Computed values

GeSiO₄ in No. 82, V_O⁰, pure-element reservoirs, 30-atom supercell | MACE-MPA-0 (machine-learned potential) | formation enthalpy 4.4 eV